Simulation summary

When a Si dopant on a Ge site (SiGe) in Al3ZnSc3Ge2 (P31m) (1-in-6 replacement) is calculated with HSE12s, the density of states within about 0.4 eV of the Fermi level is 0.365 states/eV per atom.

When NbWCrMn (F-43m) is calculated with r²SCAN+rVV10, the density of states within about 0.4 eV of the Fermi level is 0.439 states/eV per atom.

When Sc4As3Se (Pm-3m) is calculated with MS2, the density of states within about 0.4 eV of the Fermi level is 0.243 states/eV per atom.

When neutral interstitial O (O_i) in Sc3PTe (P-1) (simulation box of 30 atoms) is calculated with DFT (r2SCAN), the density of states within about 0.4 eV of the Fermi level is 0.703 states/eV per atom.

When Sn2Si3Ge2C (Pm) is calculated with LAK, the density of states within about 0.4 eV of the Fermi level is 0.081 states/eV per atom.

We ran DFT (PBEsol) on an Al dopant on a Ga site (AlGa) (site 3 of 4) in Ga9ZnMg2 (P4/mmm) (1-in-18 replacement) and found that its density of states within about 0.4 eV of the Fermi level is 0.350 states/eV per atom.

We ran hybrid DFT (HSE06) on a neutral Si vacancy in Mg2LaSi2 (P4/mmm) (40-atom cell) and found that its density of states within about 0.4 eV of the Fermi level is 0.267 states/eV per atom.

We ran rev-vdW-DF2 on an As dopant on a Ge site (AsGe) in HfGe (Fm-3m) (1-in-16 replacement) and found that its density of states within about 0.4 eV of the Fermi level is 0.275 states/eV per atom.